Calculated properties

With HSE06+D3(BJ), we obtain for AgSb2Te4 (No. 166) (remark: doubtful: it includes the strain energy of another functional's geometry) an enthalpy of formation of -0.1 eV atom⁻¹.
Calculations on NiMg2S3O (No. 38) with DFT-LDA yield an enthalpy of formation of -1.3 eV atom⁻¹.
Calculations on CdHg3Se3Te (R3m) with PET-OMAD-S (machine-learned potential) yield an enthalpy of formation of -0.3 eV atom⁻¹.
Calculations on IrVNbTi (No. 216) with r2SCAN+SOC yield an enthalpy of formation of -0.5 eV atom⁻¹.
Calculations on CdZn2Te3 (Imm2) with DFT (PBEsol) yield an enthalpy of formation of -0.4 eV atom⁻¹.
With PET-OMAD-S (machine-learned potential), we obtain for AgAuHf (No. 129) an enthalpy of formation of -0.3 eV atom⁻¹.
With DFT (PBEsol), we obtain for Ga3RuSr2 (No. 194) an enthalpy of formation of -0.4 eV atom⁻¹.
Calculations on Sc2AsSe (No. 194) with DFT-LDA (remark: doubtful: it includes the strain energy of another functional's geometry) yield an enthalpy of formation of -1.6 eV atom⁻¹.
Calculations on PtSnHfS6 (No. 8) with rev-vdW-DF2 yield an enthalpy of formation of -0.9 eV atom⁻¹.
Calculations on a sheet of WSeTe (C2/m) (1 layer) with rev-vdW-DF2 (remark: doubtful: it includes the strain energy of another functional's geometry) yield an enthalpy of formation of -0.2 eV atom⁻¹.
With PET-OMat-S (machine-learned potential), we obtain for AlZn3Ca2 (No. 194) an enthalpy of formation of -0.3 eV atom⁻¹.
With DFT-LDA, we obtain for Al6Co6VNb4TaLi6 (No. 1) (remark: doubtful: it includes the strain energy of another functional's geometry) an enthalpy of formation of -0.2 eV atom⁻¹.